Computed values

[PET-OMat-S (machine-learned potential)] Fe6AlGe (space group P4/mmm, No. 123) (remark: without LO-TO splitting): maximum zone-center phonon frequency (no LO-TO splitting) = 340 cm^-1